Simulation summary

Task: estimate the DFT-r2SCAN result for La3AuZn2 [P4/mmm].
Answer: permittivity at 633 nm (ε1) -6.4 and permittivity at 633 nm (ε2) 20

Task: estimate the DFT-r2SCAN result for TaNb3C4 [Cmmm].
Answer: permittivity at 633 nm (ε1) -4.2 and permittivity at 633 nm (ε2) 9.8